When gaseous BaF (name: barium monofluoride) is calculated with binary-encounter-Bethe (BEB) theory on G0W0 levels//ωB97X-D3(BJ) (remark: not checked against measurements; too low, as an outer core shell is left out), the total electron-impact ionization cross section at 8 eV is 3.12 Å², the total electron-impact ionization cross section at 10 eV is 4.26 Å², the total electron-impact ionization cross section at 12 eV is 4.92 Å², the total electron-impact ionization cross section at 15 eV is 5.79 Å², the total electron-impact ionization cross section at 20 eV is 6.62 Å² and the total electron-impact ionization cross section at 30 eV is 7.11 Å². When an anatase-phase TiO2/HfO2 superlattice with (100) interfaces (2/2 superlattice, fully relaxed, space group P2/c, axes of the ideal anatase cell) is calculated with DFT (PBEsol) (remark: the same calculation in r2SCAN+rVV10 missed its lab check; functionals give different space groups), the soft phonon frequency for polarization along a is 240 cm^-1, the soft-mode frequency along the b axis is 76 cm^-1, the soft TO mode frequency for E ∥ c is 177 cm^-1, the soft-mode share of the a-axis lattice permittivity is 0.44, the soft-mode fraction of the ionic dielectric constant along b is 0.21 and the proportion of the ionic dielectric response along c arising from the soft phonon is 0.26. We ran DFT (r2SCAN) on vacancy-mediated migration of Ag in NbC (niobium carbide) (Fm-3m) (occupying the Nb lattice site, associated with a missing Nb atom) (remark: not checked against measurements; an upper bound; activation energies built on it missed their lab check) and found that its barrier to long-range 3D migration is 3.47 eV and its highest transition-state energy among the impurity hops, referenced to the ground-state impurity–vacancy complex is 2.29 eV. When a Zn atom (bonded to 4 O; 2.59 Å from the defect) at interstitial H (charge -1; as a hydroxyl; nearest metals Zn at 2.4 Å, Zn at 2.5 Å, Zn at 2.6 Å, Zn at 2.7 Å and In at 2.8 Å) in amorphous oxide with a metal composition of In:Ga:Zn = 1:1:2 is calculated with LAK on r2SCAN geometries (remark: such values missed their lab check; a learned potential made the glass; it may ionize in a larger cell; metals trap two of the electrons, and in HSE06 such forms are almost never as stable as charge +1), the ⁶⁷Zn quadrupolar coupling constant C_Q is 22.1 MHz.